B2GP-PLYP-D3(BJ)//ωB97X-D3(BJ) gives the gas-phase dissociative ionization e⁻ + GeCl3(NSi2H6) → GeCl3⁺ + NSi2H6 + 2 e⁻ (remark: not checked against measurements) a thermochemical threshold energy at 0 K of 12.45 eV.